First-principles data

Q: What does ωB97X-D3(BJ) give for the insertion reaction NbF5 + SiH2 → Nb(SiH2F)F4 in the gas phase?
A: The q(Nb) (Hirshfeld, product) is 0.96 e and the q(Si) (Hirshfeld, product) is 0.28 e.